Q: What does r²SCAN give for HfMn2Ga5 (I4/mmm) (spins antiparallel between neighbouring (100) planes)?
A: The magnetic moment is 0.00 Bohr magnetons per atom.

Q: What does HSE06 give for MgY2FeO6 (C2/m) (at 6 GPa)?
A: The magnetic moment is 0.20 Bohr magnetons per atom.

Task: estimate the HLE17 result for chromium(III) oxide (Cr2O3) (Immm) (↑↑ spin arrangement).
Answer: magnetic moment 1.20 Bohr magnetons per atom

Task: estimate the mBEEF result for Mo2FeB2 (P4/mbm).
Answer: magnetic moment 0.44 Bohr magnetons per atom

Q: What does r²SCAN give for Mn3Ge (Pm-3m)?
A: The magnetic moment is 2.33 Bohr magnetons per atom.
In experiments on Mn3Ge (D0_22, I4/mmm), the saturation moment per atom is 0.23 μB (298 K, composition Mn3.4Ge).

Task: estimate the BLYP result for BaSrScRuO6 (F-43m) (remark: not the ground state).
Answer: magnetic moment 0.29 Bohr magnetons per atom

Q: What does r²SCAN give for Mn2Pd3Ni (C2/m) (uniaxial strain ∥ [010]: -0.8%)?
A: The magnetic moment is 1.63 Bohr magnetons per atom.

Task: estimate the BEEF-vdW result for Fe2Ni (Immm) ((010) biaxial strain, ε = +2%).
Answer: magnetic moment 1.96 Bohr magnetons per atom